Calculations on solid Fe(tmeda)(hfac)2 (molecular crystal, space group P21/c, 4 formula units per primitive cell) with r2SCAN+rVV10//rev-vdW-DF2 (remark: the same calculation in rev-vdW-DF2 missed its lab check on differences between like compounds) yield an energy of sublimation in the static-lattice approximation of 153.1 kJ mol⁻¹ and a subl. enthalpy (298 K, ΔE_static − 2RT approximation) of 148.1 kJ mol⁻¹.
Calculations on the sublimation Al2(C7H8NO)2(Me)4(s) → Al2(C7H8NO)2(Me)4(g) (C7H8NO has SMILES CC([O-])c1ccccn1) (P2/c molecular solid, 2 f.u. in each primitive cell, hypothetical packing borrowed from the analogous gallium compound) with r2SCAN-D4//rev-vdW-DF2 (remark: the same calculation in rev-vdW-DF2 missed its lab check on differences between like compounds) yield an energy of sublimation in the static-lattice approximation of 150.5 kJ mol⁻¹, a subl. enthalpy (298 K, ΔE_static − 2RT approximation) of 145.5 kJ mol⁻¹ and a DFT-D4 dispersion term in the electronic sublimation energy of 90.7 kJ mol⁻¹.
With PBE0-D4//rev-vdW-DF2, we obtain for solid Sc(hfac)3 (P-3 molecular solid, 6 f.u. in each primitive cell, hypothetical packing borrowed from the analogous molybdenum compound) (remark: the same calculation in rev-vdW-DF2 missed its lab check on differences between like compounds) an energy of sublimation in the static-lattice approximation of 111.7 kJ mol⁻¹, an enthalpy of sublimation at 298 K of 106.1 kJ mol⁻¹ and a DFT-D4 dispersion term in the electronic sublimation energy of 135.4 kJ mol⁻¹.
With PBE0-D4//rev-vdW-DF2, we obtain for the reaction (1/2) Mo2Cl10(cr) → MoCl5(g) (Pnma molecular crystal, 4 f.u. per primitive cell) (remark: the same calculation in rev-vdW-DF2 missed its lab check on differences between like compounds; the crystal's electronic state is unsure) an energy of sublimation in the static-lattice approximation of 85.7 kJ mol⁻¹ and an enthalpy of sublimation at 298 K of 80.9 kJ mol⁻¹.
With r2SCAN+rVV10//rev-vdW-DF2, we obtain for the phase change Rh4F20 (solid) → Rh4F20 (gas) (2 formula units per primitive cell of the P21/c molecular crystal) (remark: the same calculation in rev-vdW-DF2 missed its lab check on differences between like compounds; a free molecule has an imaginary mode; a free molecule's electronic state is unsure) an energy of sublimation in the static-lattice approximation of 156.1 kJ mol⁻¹ and an enthalpy of sublimation at 298 K of 151.5 kJ mol⁻¹.
With rev-vdW-DF2, we obtain for solid Zr(C15H27NSi)(C5H5)(Me) (C15H27NSi has SMILES Cc1c(C)c(C)[c-]([Si](C)(C)[N-]C(C)(C)C)c1C) (molecular crystal, space group Pna21, 4 formula units per primitive cell, an ordered model of a disordered crystal) (remark: this method missed its lab check on differences between like compounds; this functional's sublimation energies depend on the pseudopotentials) an energy of sublimation in the static-lattice approximation of 128.2 kJ mol⁻¹, a subl. enthalpy (298 K, ΔE_static − 2RT approximation) of 123.2 kJ mol⁻¹, a ΔE (crystal → unrelaxed gas-phase molecules) of 130.6 kJ mol⁻¹ and an energy of the gas-phase optimised molecule relative to the isolated molecule in its crystal conformation of -2.4 kJ mol⁻¹.
With rev-vdW-DF2, we obtain for the sublimation 1/2 Al2(C4H10NO)2(Me)4(s) → AlC6H16NO(g) (C4H10NO has SMILES CNCCC[O-]) (2 formula units per primitive cell of the P21/c molecular crystal) (remark: this method missed its lab check on differences between like compounds; this functional's sublimation energies depend on the pseudopotentials) an energy of sublimation in the static-lattice approximation of 124.8 kJ mol⁻¹ and an enthalpy of sublimation at 298 K of 118.3 kJ mol⁻¹.
Calculations on solid W(C4H6)(CO)4 (C4H6 has SMILES C=CC=C) (P-1 molecular solid, 2 f.u. in each primitive cell, hypothetical packing borrowed from the analogous chromium compound) with r2SCAN-D4//rev-vdW-DF2 (remark: the same calculation in rev-vdW-DF2 missed its lab check on differences between like compounds) yield an energy of sublimation in the static-lattice approximation of 84.5 kJ mol⁻¹, an enthalpy of sublimation at 298 K of 79.0 kJ mol⁻¹ and a DFT-D4 dispersion term in the electronic sublimation energy of 46.3 kJ mol⁻¹.
Calculations on solid Hf(C8H11)2Cl2 (C8H11 has SMILES Cc1c[c-](C)cc1C) (C2/c molecular solid, 2 f.u. in each primitive cell, hypothetical packing borrowed from the analogous zirconium compound) with rev-vdW-DF2 (remark: this method missed its lab check on differences between like compounds; this functional's sublimation energies depend on the pseudopotentials) yield an energy of sublimation in the static-lattice approximation of 136.7 kJ mol⁻¹, a subl. enthalpy (298 K, ΔE_static − 2RT approximation) of 131.8 kJ mol⁻¹, a ΔE (crystal → unrelaxed gas-phase molecules) of 147.6 kJ mol⁻¹ and an energy of the gas-phase optimised molecule relative to the isolated molecule in its crystal conformation of -10.9 kJ mol⁻¹.
Calculations on solid Ru(C11H19Si)2 (C11H19Si has SMILES CC(C)(C)[Si](C)(C)[c-]1cccc1) (molecular crystal, space group Pbcn, 4 formula units per primitive cell, hypothetical packing copied from the Fe analogue) with r2SCAN-D4//rev-vdW-DF2 (remark: the same calculation in rev-vdW-DF2 missed its lab check on differences between like compounds) yield an energy of sublimation in the static-lattice approximation of 118.1 kJ mol⁻¹, a subl. enthalpy (298 K, ΔE_static − 2RT approximation) of 113.1 kJ mol⁻¹ and a DFT-D4 dispersion term in the electronic sublimation energy of 88.0 kJ mol⁻¹.
Calculations on solid Sn(C5H10NS2)2(tBu)2 (C5H10NS2 has SMILES CC(C)N(C)C(=S)[S-]) (2 formula units per primitive cell of the P2/c molecular crystal) with rev-vdW-DF2 (remark: this method missed its lab check on differences between like compounds; this functional's sublimation energies depend on the pseudopotentials) yield an energy of sublimation in the static-lattice approximation of 171.6 kJ mol⁻¹, a subl. enthalpy (298 K, ΔE_static − 2RT approximation) of 166.7 kJ mol⁻¹, a ΔE (crystal → unrelaxed gas-phase molecules) of 184.9 kJ mol⁻¹ and an energy of the gas-phase optimised molecule relative to the isolated molecule in its crystal conformation of -13.2 kJ mol⁻¹.
Calculations on solid C12H27B (SMILES CC(C)(C)B(C(C)(C)C)C(C)(C)C) (molecular crystal, space group P63) with r2SCAN-D4//rev-vdW-DF2 (remark: the same calculation in rev-vdW-DF2 missed its lab check on differences between like compounds) yield an energy of sublimation in the static-lattice approximation of 67.5 kJ mol⁻¹, an enthalpy of sublimation at 298 K of 64.4 kJ mol⁻¹ and a DFT-D4 dispersion term in the electronic sublimation energy of 49.4 kJ mol⁻¹.
With r2SCAN-D4//rev-vdW-DF2, we obtain for solid Sn(C5H10NO2)4 (C5H10NO2 has SMILES CCN(CC)C(=O)[O-]) (2 formula units per primitive cell of the C2/c molecular crystal) (remark: the same calculation in rev-vdW-DF2 missed its lab check on differences between like compounds) an energy of sublimation in the static-lattice approximation of 191.1 kJ mol⁻¹, a subl. enthalpy (298 K, ΔE_static − 2RT approximation) of 186.1 kJ mol⁻¹ and a DFT-D4 dispersion term in the electronic sublimation energy of 109.9 kJ mol⁻¹.
Calculations on solid Ga(BH4)(Me)2 (molecular crystal, space group P212121, 4 formula units per primitive cell) with rev-vdW-DF2 (remark: this method missed its lab check on differences between like compounds; this functional's sublimation energies depend on the pseudopotentials) yield an energy of sublimation in the static-lattice approximation of 64.0 kJ mol⁻¹, an enthalpy of sublimation at 298 K of 57.7 kJ mol⁻¹, a ΔE (crystal → unrelaxed gas-phase molecules) of 73.3 kJ mol⁻¹ and an energy of the gas-phase optimised molecule relative to the isolated molecule in its crystal conformation of -9.2 kJ mol⁻¹.
Calculations on solid Mo(C5H12N2S)2(CO)4 (C5H12N2S has SMILES CN(C)C(=S)N(C)C) (2 formula units per primitive cell of the P-1 molecular crystal) with PBE0-D4//rev-vdW-DF2 (remark: the same calculation in rev-vdW-DF2 missed its lab check on differences between like compounds) yield an energy of sublimation in the static-lattice approximation of 158.2 kJ mol⁻¹, a subl. enthalpy (298 K, ΔE_static − 2RT approximation) of 153.3 kJ mol⁻¹ and a DFT-D4 dispersion term in the electronic sublimation energy of 136.8 kJ mol⁻¹.
With r2SCAN-D4//rev-vdW-DF2, we obtain for solid In(C5H10NOS)(Et)2 (C5H10NOS has SMILES CCN(CC)C(=O)[S-]) (molecules joined by long bonds, space group P21/c, 4 formula units per primitive cell) (remark: the same calculation in rev-vdW-DF2 missed its lab check on differences between like compounds) an energy of sublimation in the static-lattice approximation of 122.4 kJ mol⁻¹, an enthalpy of sublimation at 298 K of 118.1 kJ mol⁻¹ and a DFT-D4 dispersion term in the electronic sublimation energy of 64.9 kJ mol⁻¹.
Calculations on solid Hf(C15H27NSi)(C5H5)(Me) (C15H27NSi has SMILES Cc1c(C)c(C)[c-]([Si](C)(C)[N-]C(C)(C)C)c1C) (molecular crystal, space group Pna21, 4 formula units per primitive cell, hypothetical packing copied from the Zr analogue, an ordered model of a disordered crystal) with rev-vdW-DF2 (remark: this method missed its lab check on differences between like compounds; this functional's sublimation energies depend on the pseudopotentials) yield an energy of sublimation in the static-lattice approximation of 127.6 kJ mol⁻¹, a subl. enthalpy (298 K, ΔE_static − 2RT approximation) of 122.7 kJ mol⁻¹, a ΔE (crystal → unrelaxed gas-phase molecules) of 131.6 kJ mol⁻¹ and an energy of the gas-phase optimised molecule relative to the isolated molecule in its crystal conformation of -3.9 kJ mol⁻¹.
Calculations on the reaction (1/2) Al2(NiPr2)2H4(cr) → AlC6H16N(g) (2 formula units per primitive cell of the C2/c molecular crystal) with r2SCAN+rVV10//rev-vdW-DF2 (remark: the same calculation in rev-vdW-DF2 missed its lab check on differences between like compounds) yield an energy of sublimation in the static-lattice approximation of 161.1 kJ mol⁻¹ and an enthalpy of sublimation at 298 K of 154.3 kJ mol⁻¹.
Calculations on solid As4O6 (SMILES O1[As]2O[As]3O[As]1O[As](O2)O3) (molecular crystal, space group Fd-3m, 2 formula units per primitive cell) with PBE0-D4//rev-vdW-DF2 (remark: the same calculation in rev-vdW-DF2 missed its lab check on differences between like compounds) yield an energy of sublimation in the static-lattice approximation of 146.2 kJ mol⁻¹, an enthalpy of sublimation at 298 K of 141.7 kJ mol⁻¹ and a DFT-D4 dispersion term in the electronic sublimation energy of 130.1 kJ mol⁻¹.
With r2SCAN+rVV10//rev-vdW-DF2, we obtain for Mn(CO)5H in the solid state (4 formula units per primitive cell of the C2/c molecular crystal) (remark: the same calculation in rev-vdW-DF2 missed its lab check on differences between like compounds) an energy of sublimation in the static-lattice approximation of 66.9 kJ mol⁻¹ and an enthalpy of sublimation at 298 K of 62.3 kJ mol⁻¹.
Calculations on solid W(C9H14Si)(CO)3 (C9H14Si has SMILES C[Si](C)(C)c1ccccc1) (P-1 molecular solid, 2 f.u. in each primitive cell, hypothetical packing borrowed from the analogous molybdenum compound) with r2SCAN-D4//rev-vdW-DF2 (remark: the same calculation in rev-vdW-DF2 missed its lab check on differences between like compounds) yield an energy of sublimation in the static-lattice approximation of 113.9 kJ mol⁻¹, a subl. enthalpy (298 K, ΔE_static − 2RT approximation) of 108.9 kJ mol⁻¹ and a DFT-D4 dispersion term in the electronic sublimation energy of 62.0 kJ mol⁻¹.
Calculations on the sublimation 1/2 Zr2(dmap)2(OiPr)6(s) → ZrC14H33NO4(g) (molecular crystal, SG P-1, 2 f.u./primitive cell, disordered structure treated as ordered) with r2SCAN-D4//rev-vdW-DF2 (remark: the same calculation in rev-vdW-DF2 missed its lab check on differences between like compounds) yield an energy of sublimation in the static-lattice approximation of 153.7 kJ mol⁻¹ and a subl. enthalpy (298 K, ΔE_static − 2RT approximation) of 148.7 kJ mol⁻¹.
Calculations on solid Zr(C17H33N2Si2)(Me) (C17H33N2Si2 has SMILES CC(C)(C)[N-][Si](C)(C)c1ccc[c-]1[Si](C)(C)[N-]C(C)(C)C) (4 formula units per primitive cell of the P21/c molecular crystal) with rev-vdW-DF2 (remark: this method missed its lab check on differences between like compounds; this functional's sublimation energies depend on the pseudopotentials) yield an energy of sublimation in the static-lattice approximation of 127.1 kJ mol⁻¹, a subl. enthalpy (298 K, ΔE_static − 2RT approximation) of 122.1 kJ mol⁻¹, a ΔE (crystal → unrelaxed gas-phase molecules) of 131.6 kJ mol⁻¹ and an energy of the gas-phase optimised molecule relative to the isolated molecule in its crystal conformation of -4.5 kJ mol⁻¹.
With PBE0-D4//rev-vdW-DF2, we obtain for solid C6H16F4N2Si (SMILES C[N+]1(C)CC[N+](C)(C)[Si-2]1(F)(F)(F)F) (molecular crystal, P21, Z = 2 (primitive cell)) (remark: the same calculation in rev-vdW-DF2 missed its lab check on differences between like compounds) an energy of sublimation in the static-lattice approximation of 115.4 kJ mol⁻¹, an enthalpy of sublimation at 298 K of 108.8 kJ mol⁻¹ and a DFT-D4 dispersion term in the electronic sublimation energy of 74.3 kJ mol⁻¹.
Calculations on the sublimation Sb2Cl10(s) → Sb2Cl10(g) (SMILES [Cl][Sb-]1([Cl])([Cl])([Cl])[Cl+][Sb-]([Cl])([Cl])([Cl])([Cl])[Cl+]1) (4 formula units per primitive cell of the P21/c molecular crystal) with PBE0-D4//rev-vdW-DF2 (remark: the same calculation in rev-vdW-DF2 missed its lab check on differences between like compounds) yield an energy of sublimation in the static-lattice approximation of 115.1 kJ mol⁻¹, an enthalpy of sublimation at 298 K of 110.1 kJ mol⁻¹ and a DFT-D4 dispersion term in the electronic sublimation energy of 139.9 kJ mol⁻¹.
With r2SCAN+rVV10//rev-vdW-DF2, we obtain for the sublimation Al2(NEt2)2(tBu)2Cl2(s) → Al2(NEt2)2(tBu)2Cl2(g) (molecular solid, space group P-1, 1 formula unit in the primitive cell, assumed isostructural with the gallium analog) (remark: the same calculation in rev-vdW-DF2 missed its lab check on differences between like compounds) an energy of sublimation in the static-lattice approximation of 140.8 kJ mol⁻¹ and an enthalpy of sublimation at 298 K of 137.9 kJ mol⁻¹.
With r2SCAN-D4//rev-vdW-DF2, we obtain for solid C2H8Br2Si2 (SMILES Br[SiH2]CC[SiH2]Br) (molecular crystal, space group Pbca, 4 formula units per primitive cell) (remark: the same calculation in rev-vdW-DF2 missed its lab check on differences between like compounds) an energy of sublimation in the static-lattice approximation of 72.6 kJ mol⁻¹, an enthalpy of sublimation at 298 K of 68.0 kJ mol⁻¹ and a DFT-D4 dispersion term in the electronic sublimation energy of 40.0 kJ mol⁻¹.
Calculations on the sublimation 1/2 In2(NMe2)4(Me)2(s) → InC5H15N2(g) (disordered molecular solid treated as ordered, P21/c symmetry, primitive cell of 4 formula units, packing assumed from the corresponding gallium compound) with rev-vdW-DF2 (remark: this method missed its lab check on differences between like compounds; the real compound may be bridged, and far less volatile; this functional's sublimation energies depend on the pseudopotentials) yield an energy of sublimation in the static-lattice approximation of 147.7 kJ mol⁻¹ and a subl. enthalpy (298 K, ΔE_static − 2RT approximation) of 142.8 kJ mol⁻¹.
Calculations on the sublimation 1/2 Ga2(C2H4S2)2(Me)2(s) → GaC3H7S2(g) (C2H4S2 has SMILES [S-]CC[S-]) (crystalline molecular solid, P-1 symmetry, primitive-cell Z = 1) with rev-vdW-DF2 (remark: this method missed its lab check on differences between like compounds; a free molecule has an imaginary mode; this functional's sublimation energies depend on the pseudopotentials) yield an energy of sublimation in the static-lattice approximation of 128.0 kJ mol⁻¹ and an enthalpy of sublimation at 298 K of 122.4 kJ mol⁻¹.
Calculations on solid Ir(C5H7O3)3 (C5H7O3 has SMILES COC(=O)C=C(C)[O-]) (P-1 molecular solid, 2 f.u. in each primitive cell, hypothetical packing borrowed from the analogous aluminum compound) with r2SCAN+rVV10//rev-vdW-DF2 (remark: the same calculation in rev-vdW-DF2 missed its lab check on differences between like compounds) yield an energy of sublimation in the static-lattice approximation of 148.5 kJ mol⁻¹ and a subl. enthalpy (298 K, ΔE_static − 2RT approximation) of 143.5 kJ mol⁻¹.
With r2SCAN-D4//rev-vdW-DF2, we obtain for the sublimation 1/2 Ga2(NHtBu)2Cl4(s) → GaC4Cl2H10N(g) (molecular crystal, space group P21/c, 2 formula units per primitive cell) (remark: the same calculation in rev-vdW-DF2 missed its lab check on differences between like compounds) an energy of sublimation in the static-lattice approximation of 182.5 kJ mol⁻¹ and an enthalpy of sublimation at 298 K of 175.7 kJ mol⁻¹.
Calculations on Ru(C5H5)2 in the solid state (Pnma molecular crystal, 4 f.u. per primitive cell) with rev-vdW-DF2 (remark: this method missed its lab check on differences between like compounds; this functional's sublimation energies depend on the pseudopotentials) yield an energy of sublimation in the static-lattice approximation of 89.8 kJ mol⁻¹, an enthalpy of sublimation at 298 K of 83.6 kJ mol⁻¹, a ΔE (crystal → unrelaxed gas-phase molecules) of 90.3 kJ mol⁻¹ and an energy of the gas-phase optimised molecule relative to the isolated molecule in its crystal conformation of -0.5 kJ mol⁻¹.